{"formula": "In5CuSr", "sg": "P4/mmm, tetragonal", "xc": "r2SCAN meta-GGA", "C11 [GPa]": 78.4, "C12 [GPa]": 31.3, "C13 [GPa]": 32.7, "C33 [GPa]": 72.5, "C44 [GPa]": 8.5, "C66 [GPa]": 29.3}
{"formula": "SrFe3O(PO4)3", "sg": "P21/m", "xc": "r2SCAN+U", "C11 [GPa]": 111, "C12 [GPa]": 60.3, "C13 [GPa]": 61.6, "C22 [GPa]": 239, "C23 [GPa]": 68.5, "C33 [GPa]": 178}
{"formula": "hafnium diantimonide (HfSb2)", "sg": "Pnnm, orthorhombic", "xc": "r2SCAN meta-GGA", "C11 [GPa]": 157, "C12 [GPa]": 55.4, "C13 [GPa]": 56.3, "C22 [GPa]": 156, "C23 [GPa]": 61.2, "C33 [GPa]": 142}
{"formula": "MgSb2O10P2", "sg": "P1, triclinic", "xc": "r2SCAN meta-GGA", "C24 [GPa]": 25.3, "C25 [GPa]": 3.0, "C26 [GPa]": 8.0, "C34 [GPa]": 7.1, "C35 [GPa]": 0.0, "C36 [GPa]": 2.0}
{"formula": "Mg2PtAu6", "sg": "C2/m", "xc": "r2SCAN meta-GGA", "C11 [GPa]": 174, "C12 [GPa]": 126, "C13 [GPa]": 114, "C22 [GPa]": 162, "C23 [GPa]": 120, "C33 [GPa]": 176}
{"formula": "SrAu2In2", "sg": "I4/mmm", "xc": "r2SCAN meta-GGA", "C11 [GPa]": 84.0, "C12 [GPa]": 50.6, "C13 [GPa]": 61.8, "C33 [GPa]": 98.7, "C44 [GPa]": 24.1, "C66 [GPa]": 21.6}
{"formula": "IrTiZrHf", "sg": "Imm2, orthorhombic", "xc": "r2SCAN meta-GGA", "C44 [GPa]": 73.3, "C55 [GPa]": 67.0, "C66 [GPa]": 73.3}
{"formula": "Pd3SrBa7", "sg": "Cm, monoclinic", "xc": "r2SCAN+rVV10", "C46 [GPa]": -2.6}
{"formula": "C10H15N3O2", "sg": "P2/c, monoclinic", "xc": "r2SCAN+rVV10", "C11 [GPa]": 21.5, "C12 [GPa]": 12.2, "C13 [GPa]": 12.8, "C22 [GPa]": 17.5, "C23 [GPa]": 10.6, "C33 [GPa]": 14.6}
{"formula": "Ga2Mn5Si", "sg": "I4/mmm, tetragonal", "xc": "r2SCAN meta-GGA", "C11 [GPa]": 221, "C12 [GPa]": 112, "C13 [GPa]": 75.8, "C33 [GPa]": 187, "C44 [GPa]": 94.7, "C66 [GPa]": 136}
{"formula": "Au2PtPdSr8", "sg": "P2/m, monoclinic", "xc": "r2SCAN meta-GGA", "C11 [GPa]": 36.4, "C12 [GPa]": 14.8, "C13 [GPa]": 18.6, "C22 [GPa]": 36.2, "C23 [GPa]": 19.9, "C33 [GPa]": 37.9}
{"formula": "Ba2Pt3Ga", "sg": "Pmm2", "xc": "r2SCAN meta-GGA", "C11 [GPa]": 119, "C12 [GPa]": 44.4, "C13 [GPa]": 84.8, "C22 [GPa]": 80.7, "C23 [GPa]": 42.4, "C33 [GPa]": 132}